First-principles data

r2SCAN gives Gd-155 Moessbauer spectrometry of Cu4Gd4Rb2S9 (C2/m, No. 12) an average isomer shift relative to the SmPd3 source of 0.54 mm/s.